Simulation summary

ZrIr2In (I4/mmm) by DFT-PBEsol => K_0 216 GPa
NaZn7O8 (Fmm2), close pair by DFT-PBEsol (remark: doubtful) => binding energy E_b of the defect pair (negative for attraction) 0.203 eV
Rh3CrAs4 (Pm) by DFT-PBEsol => average DOS within approximately ±0.4 eV of the Fermi level 0.480 states/eV per atom, DOS spin polarization near E_F -21.15 %, maximum site-projected spin moment 1.431 Bohr magnetons
(11-20)-oriented KAgF6 surface (R-3m), 11.5 Å film by DFT-PBEsol => electron affinity 8.19 eV
Ta2NbWS8 (Pmm2), As substituting for S (site 4 of 4), 1 in 32 by r2SCAN+D3(BJ) => average DOS within approximately ±0.4 eV of the Fermi level 0.518 states/eV per atom
Au2Ag3In2 (C2/m) by BEEF-vdW => average DOS within approximately ±0.4 eV of the Fermi level 0.270 states/eV per atom
Sr2SnO4 (Pbam), neutral Sr monovacancy, 28-atom cell, from the pure elements by DFT (LDA) (remark: doubtful: it includes the strain energy of another functional's geometry) => E_f 9.54 eV
Ba4MgCd3 (Im-3m) by BEEF-vdW => v_t (polycrystal) 1.561 km/s, elastic-constant Debye temperature T_D 150.9 K